Computed values

Crystal  Symmetry  System  Method  Remark  Result
Ti3Nb3Sn2  R32  (10-11) surface  r2SCAN  -  adsorption energy of the undissociated H2O molecule with the r²SCAN meta-GGA -0.90 eV
SrCaGe  Pnma  (001) surface  r2SCAN  on (001), C next to Ca and Sr, H to Ca, Ge and Sr  r2SCAN CH4* dissociation barrier 1.01 eV; r2SCAN CH4(g) dissociative chemisorption barrier 0.878 eV; r2SCAN TS energy for CH4 dissociation relative to the gas-phase molecule and clean surface 0.88 eV
Ti3NiZn2  #164  -  r2SCAN+rVV10  -  maximum local magnetic moment 0.76 μ_B; spontaneous magnetization 0.31 T; abs((N_↑ − N_↓)/(N_↑ + N_↓)) at EF 10 %; energy of the lowest non-ferromagnetic order relative to the ferromagnetic state 9 meV per magnetic atom
LaNi2AsN  #63  -  r2SCAN  -  heat of formation -0.83 eV/atom